When the reaction Ti(cyclo[CCHCHCHCH])Cl3* → TiCl3* + cyclo[CCHCHCHCH]* on Si-terminated TiSi(210) (axes b < c < a) is calculated with rev-vdW-DF2 (remark: this method puts whole depositions too far uphill; a bond is so stretched that an adsorbate may be little more than its pieces), the energy of reaction with all species adsorbed separately is -0.08 eV.

We ran rev-vdW-DF2 on CCCC* dissociation to 2 C2* on Ru(10-15) (remark: not checked against measurements) and found that its energy of reaction with all species adsorbed separately is -1.13 eV.

When the reaction Al(N(CH3)2)2(Cp)* → Al(N(CH3)2)(Cp)* + N(CH3)2* on Al-terminated RuAl(100) is calculated with optB88-vdW//rev-vdW-DF2 (remark: this method puts whole depositions too far uphill), the energy of reaction with all species adsorbed separately is 0.57 eV.

When the etch step (*Ge)SiF3 + F2(g) → *GeF + SiF4(g) (F2 breaking the last Si-Ge back bond; once the site has reacted with 2 F2) on Si<sub>0.5</sub>Ge<sub>0.5</sub>(100) 2×1 with a single F bonded to each dimer atom (at a site where one Si atom starts bonded to F at 1.56, F at 1.59, F at 1.59, Ge at 2.36 Å, 1.22 nm² cell) is calculated with r2SCAN+rVV10 (remark: not checked against measurements; one random arrangement of the alloy), the energy of the separated products relative to the separated reactants is -6.85 eV.

We ran r2SCAN+rVV10//rev-vdW-DF2 on the reaction SiHOC(CH3)(CHC(CH3)(O))* → SiOC(CH3)(CHC(CH3)(O))* + H* on Si-terminated PtSi(011) (axes b < a < c) (remark: not checked against measurements) and found that its energy of reaction with all species adsorbed separately is -0.07 eV.

We ran r2SCAN+rVV10 on the reaction HfCp2Me2 → Hf(C5H5)2Me* + Me* (HfCp2Me2 = bis(cyclopentadienyl)dimethylhafnium) at a full inhibitor layer of acetylacetone (enol) (bound by Hacac → C5H7O2* + ½ H2; 2.7 per nm²), less one molecule per cell, on bare W(110) surface (1.48 nm² cell) (remark: not checked against measurements) and found that its ΔE<sub>rxn</sub> (separated reactants → adsorbed products) is -0.90 eV.

We ran optB88-vdW//rev-vdW-DF2 on cyclo[CH(SiI)CHCHCHCH](ads) → cyclo[CH(Si)CHCHCHCH](ads) + I(ads) over Si-terminated NbSi<sub>2</sub> (10-12) (remark: not checked against measurements) and found that its energy of reaction with all species adsorbed separately is -0.74 eV.

When the reaction O-SiMe3* + OH → O-SiMe2(OH)* + Me (ligand's substitution by a radical; following O-H* + SiMe3(NMe2) → O-SiMe3* + HNMe2; the grafted Si is bonded to one O of the surface) on α-cristobalite SiO2(101) with 4.9 single silanols per nm² (1.63 nm² cell) is calculated with ωB97M-V//r2SCAN+rVV10 (remark: not checked against measurements; other bonds change too), the reaction energy with both reactants and products at infinite separation is -1.68 eV, the energy of the adsorbed products relative to the separated reactants, before desorption is -1.92 eV and the E<sub>des</sub> of the gaseous product is 0.24 eV.

We ran r2SCAN+rVV10 on the ligand transfer F* + HBr → Br* + HF, which hands Br to a top Zn atom (originally bonded to 5 F) on ZnF<sub>2</sub>(110) (1.65 nm² cell) (remark: not checked against measurements) and found that its energy of the separated products relative to the separated reactants is -0.27 eV, its ΔE from separated reactants to adsorbed products, prior to desorption is -1.08 eV, its desorption energy (E<sub>des</sub>) of the gas-phase product is 0.81 eV and its E<sub>rxn</sub> for the most stable form of the surface found, isolated reactants to isolated products is -0.42 eV.

When the reaction Cu(P(CH3)3)(acac)* → Cu(P(CH3)3)* + acac* on Cu(111) (acac: acetylacetonate) is calculated with RPBE//rev-vdW-DF2 (remark: this method puts whole depositions too far uphill), the energy of reaction with all species adsorbed separately is 0.07 eV.

When C<sub>2</sub>H<sub>4</sub>* → CH<sub>2</sub>CH* + H* on Mo(111) is calculated with r2SCAN+rVV10//rev-vdW-DF2 (remark: not checked against measurements), the energy of reaction with all species adsorbed separately is -0.12 eV.

When the H-elimination step cyclo[CH<sub>2</sub>CH<sub>2</sub>CH<sub>2</sub>CHCH]* → cyclo[CH<sub>2</sub>CH<sub>2</sub>CHCHCH]* + H* on an Ni(111) slab is calculated with r2SCAN+rVV10//rev-vdW-DF2 (remark: not checked against measurements), the energy of reaction with all species adsorbed separately is -0.11 eV.

When the etch step (*Si)2SiBr2 + HBr(g) → (*Si)SiBr3 + *SiH (HBr breaking the Si-Si back bond; once the site has reacted with 1 HBr) on Si(111) with a full layer of Br, one on each top Si atom (1.15 nm² cell) is calculated with r2SCAN+rVV10 (remark: not checked against measurements; includes the strain of a crowded layer; other bonds change too), the product energy with respect to the separated reactants is -1.65 eV.

When the reaction BuNH2 → C4H10N* + H* (by C-H scission, with the H going to the surface's N; BuNH2 = butylamine) on bare TiN(100) slab (1.16 nm² cell) is calculated with rev-vdW-DF2//r2SCAN+rVV10 (remark: not checked against measurements), the ΔE<sub>rxn</sub> (separated reactants → adsorbed products) is 0.12 eV.

We ran optB88-vdW//r2SCAN+rVV10 on the reaction Mo(cht)(CO)3 → Mo(cht)(CO)2* + CO (Mo(cht)(CO)3 = tricarbonyl(cycloheptatriene)molybdenum) on non-crystalline Si<sub>3</sub>N<sub>4</sub> with 4.3 surface NH<sub>2</sub> and 4.3 surface NH per square nanometer (1.16 nm² cell) (remark: not checked against measurements; its edge-sharing tetrahedra may be unusually reactive; one patch of a glass that a learned potential made; the slab has a lower form) and found that its ΔE<sub>rxn</sub> (separated reactants → adsorbed products) is -0.13 eV, its reaction energy to the fully separated products, referenced to the separated reactants is 0.10 eV and its product desorption energy is 0.23 eV.

When the reaction SiI3CH2CHCH2* → CH2CHCH2* + SiI3* on Si-terminated IrSi(011) (axes b < a < c) is calculated with RPBE//rev-vdW-DF2 (remark: not checked against measurements), the energy of reaction with all species adsorbed separately is -1.32 eV.

We ran r2SCAN+rVV10//rev-vdW-DF2 on the H-elimination step cyclo[CCCH<sub>2</sub>CH<sub>2</sub>CCHCHCH<sub>2</sub>]* → cyclo[CCCH<sub>2</sub>CHCCHCHCH<sub>2</sub>]* + H* on an Rh(211) slab (remark: not checked against measurements; the slab's lower magnetic state isn't used) and found that its energy of reaction with all species adsorbed separately is -0.19 eV.

When H transfer from adsorbed CH<sub>3</sub>OH to adsorbed acac, giving Hacac* + CH<sub>3</sub>O*, on Ir(111) (Hacac: acetylacetone (enol), acac: acetylacetonate) is calculated with r2SCAN+rVV10//rev-vdW-DF2 (remark: not checked against measurements), the energy of reaction with all species adsorbed separately is 0.21 eV.

We ran ωB97M-V//r2SCAN+rVV10 on the reaction O-H* + HfCp(NMe2)3 → O-Hf(C5H5)(NMe2)2* + HNMe2 (HfCp(NMe2)3 = (cyclopentadienyl)tris(dimethylamido)hafnium) at a full inhibitor layer of ethanethiol (bound by EtSH + OH* → C2H5S* + H2O; 3.3 per nm²) on a-HfO<sub>2</sub> with an OH site density of 6.7 sites/nm² (1.19 nm² cell) (remark: not checked against measurements; a surface atom is drawn up, over an unknown barrier; one patch of a glass that a learned potential made) and found that its ΔE<sub>rxn</sub> (separated reactants → adsorbed products) is -1.41 eV and its reaction energy to the fully separated products, referenced to the separated reactants is -1.11 eV.

When the elementary step SiFCH<sub>3</sub>* + * → CH<sub>3</sub>* + SiF* on tetragonal MoSi<sub>2</sub>(112) with Si termination is calculated with rev-vdW-DF2 (remark: not checked against measurements; the surface itself rearranges), the energy of reaction with all species adsorbed separately is -0.08 eV.

When the reaction Mo(NH2)Br* → MoBr* + NH2* on Mo/N-terminated β-Mo2N(001) is calculated with RPBE//rev-vdW-DF2 (remark: this method puts whole depositions too far uphill; the program warned about an electronic state), the energy of reaction with all species adsorbed separately is 0.56 eV.

We ran rev-vdW-DF2 on the reaction SiH<sub>2</sub>CH<sub>3</sub>* → SiHCH<sub>3</sub>* + H* on Ru/Si-terminated CsCl-type RuSi(110) (remark: not checked against measurements) and found that its energy of reaction with all species adsorbed separately is 0.23 eV.

We ran ωB97M-V//r2SCAN+rVV10 on the ligand transfer F* + AlCl(CH3)2 → Cl* + AlF(CH3)2, which hands Cl to a top Ga atom (originally bonded to 3 F and 2 O; already with 2 Cl in place of as many F) on fluorinated β-Ga2O3(010), with 11.6 F per nm² (1.37 nm² cell) (remark: not checked against measurements; other bonds change too; the surface is metastable, as it has a lower form) and found that its ΔE from separated reactants to adsorbed products, prior to desorption is -1.81 eV.

When splitting of chemisorbed CH<sub>3</sub>NH<sub>2</sub> into adsorbed CH<sub>3</sub>NH and a hydrogen adatom on Si-terminated WSi<sub>2</sub>(112) with the tetragonal structure is calculated with optB88-vdW//rev-vdW-DF2 (remark: not checked against measurements), the energy of reaction with all species adsorbed separately is -0.62 eV.

We ran RPBE//rev-vdW-DF2 on the reaction Al(N(CH3)2)2* + TiCpCl3* → Al(N(CH3)2)2Cl* + TiCpCl2* on Al-terminated γ-TiAl(110) (remark: this method puts whole depositions too far uphill; may include the slab's own magnetism) and found that its energy of reaction with all species adsorbed separately is -0.56 eV.

We ran optB88-vdW//rev-vdW-DF2 on the reaction Ta(CH3O)2(NH)* → Ta(CH3O)2* + NH* on N-terminated ε-TaN(10-11) (remark: this method puts whole depositions too far uphill) and found that its energy of reaction with all species adsorbed separately is 0.46 eV.

We ran RPBE//rev-vdW-DF2 on Al(C<sub>2</sub>H<sub>5</sub>)<sub>2</sub>* + RhF<sub>6</sub>* → Al(C<sub>2</sub>H<sub>5</sub>)<sub>2</sub>F* + RhF<sub>5</sub>* on RhAl(110) (Al/Rh termination) (remark: this method puts whole depositions too far uphill) and found that its energy of reaction with all species adsorbed separately is -3.95 eV.

We ran RPBE//rev-vdW-DF2 on the reaction Ni(CH3CH(CH3)NC(CH2)NCH(CH3)CH3)(iPr-amd)* → Ni(iPr-amd)* + CH3CH(CH3)NC(CH2)NCH(CH3)CH3* on Ni/Si-terminated NiSi(111) (iPr-amd: N,N'-diisopropylacetamidinate) (remark: this method puts whole depositions too far uphill) and found that its energy of reaction with all species adsorbed separately is -2.01 eV.

We ran rev-vdW-DF2 on r2SCAN+rVV10 geometries on the reaction Hf-O + H2O → Hf-OH + H-O of one molecule with one Hf-O bond in amorphous phase of Hf<sub>2</sub>Si<sub>2</sub>O<sub>5</sub>N<sub>2</sub> (at one 2.02 Å bond picked for a low transition state, with the attacked Hf bonded to 3 O and 2 N, and the leaving O to 3 Hf at angles of 122° and 133° to the bond) (remark: the same calculation in r2SCAN+rVV10 missed its lab check on reaction energies; a learned potential made the glass; other bonds change too; the search is unsure in glasses with a metal; the attacked bond doesn't fully break) and found that its ΔE<sub>rxn</sub> (vs. free molecule + empty glass, negative = favourable) is -1.80 eV.

When the reaction [C5H7O2]* + Mo(cht)(CO)3 → [C5H7O2]Mo(cht)(CO)2* + CO (Mo(cht)(CO)3 = tricarbonyl(cycloheptatriene)molybdenum) at a full inhibitor layer of acetylacetone (enol) (bound by Hacac + OH* → C5H7O2* + H2O; 3.6 per nm²) on a-Al<sub>2</sub>O<sub>3</sub> with an OH site density of 7.2 sites/nm² (1.11 nm² cell) is calculated with HSE06-D3(BJ)//r2SCAN+rVV10 (remark: not checked against measurements; one patch of a glass that a learned potential made; the slab has a lower form), the ΔE<sub>rxn</sub> (separated reactants → adsorbed products) is 0.88 eV.

When *CH<sub>3</sub>Br → *CH<sub>3</sub> + *Br on Al<sub>3</sub>Ti(110) (Al-terminated) is calculated with r2SCAN+rVV10//rev-vdW-DF2 (remark: not checked against measurements), the energy of reaction with all species adsorbed separately is -1.47 eV.

We ran r2SCAN+rVV10//rev-vdW-DF2 on the reaction Al(CH3CH(CH2)CH3)2(Me-amd)* → Al(CH3CH(CH2)CH3)(Me-amd)* + CH3CH(CH2)CH3* on Al-terminated θ-CuAl2(001) (Me-amd: N,N'-dimethylacetamidinate) (remark: this method puts whole depositions too far uphill) and found that its energy of reaction with all species adsorbed separately is -0.23 eV.